## pyrite iron(II) disulfide
vdW-DF-cx results
remark: doubtful: it includes the strain energy of another functional's geometry
formation enthalpy: -0.85 eV/atom
experiment: formation enthalpy -178.2 kJ/mol

## AlNbC<sub>2</sub> (No. 166)
PBE results
formation enthalpy: -0.08 eV/atom

## Li<sub>2</sub>CuGe (No. 216)
PBEsol results
formation enthalpy: -0.34 eV/atom

## HfZrTi<sub>2</sub>N<sub>2</sub> (No. 38)
r2SCAN results
formation enthalpy: -1.40 eV/atom

## GaAlPSb (No. 156)
PET-OMAD-S (machine-learned potential) results
formation enthalpy: -0.26 eV/atom

## MgAlSi (P4/nmm)
PBE results
formation enthalpy: -0.02 eV/atom

## ordered NaI<sub>0.75</sub>Br<sub>0.25</sub> (No. 221)
LDA results
formation enthalpy: -1.58 eV/atom

## TaVN (P4/nmm)
WC results
formation enthalpy: -0.99 eV/atom

## Ga2AlP3 (P3m1)
r2SCAN results
formation enthalpy: -0.59 eV/atom

## LiCdPS4 (I-4)
PET-OMat-S (machine-learned potential) results
formation enthalpy: -0.64 eV/atom

## Pd<sub>2</sub>AuCuSn (No. 156)
r2SCAN+SOC results
remark: doubtful: it includes the strain energy of another functional's geometry
formation enthalpy: -0.12 eV/atom

## titanium monosilicide (No. 225)
PBEsol results
formation enthalpy: -0.49 eV/atom
experiment: TiSi (Pnma): formation enthalpy -164.6 kJ/mol (298 K)

## Ru2CuAl (Fm-3m)
PET-MAD-S 1.6 (machine-learned potential) results
formation enthalpy: -0.06 eV/atom

## Li<sub>3</sub>Zn<sub>2</sub> (No. 166)
RPBE results
remark: doubtful: it includes the strain energy of another functional's geometry
formation enthalpy: -0.14 eV/atom

## HfNb2CN2 (P-3m1)
r2SCAN results
formation enthalpy: -1.27 eV/atom

## RuCoNiAl<sub>3</sub> (No. 99)
r2SCAN results
formation enthalpy: -0.66 eV/atom